Simulation summary

r2SCAN+rVV10 predicts that polar orthorhombic (Pca21) Hf$_{0.5}$Zr$_{0.5}$O$_2$ with Zn on 3.12% of the cation sites and compensating vacancies on 1.56% of the O sites ((111) film at +2% biaxial strain, one quasi-random Zr16Hf15ZnO63 cell, single domain, axis 1 the long one and 3 along the polarization as counted from fluorite) has a clamped-ion e33 of 0.58 C m⁻², an internal-strain contribution to the piezoelectric constant e33 of -1.83 C m⁻² and a frozen-ion elastic constant C33 of 415 GPa.

r2SCAN+rVV10 gives Sr,Mo-codoped polar orthorhombic HfO$_2$ (Pca2₁) with 6.25% Sr and 6.25% Mo on the cation sites (stress-free, one quasi-random Hf28Sr2Mo2O64 cell, single domain, axis 1 the long one and 3 along the polarization as counted from fluorite) a clamped-ion e33 of 0.61 C m⁻², an internal-strain contribution to the piezoelectric constant e33 of -2.43 C m⁻² and a frozen-ion elastic constant C33 of 443 GPa.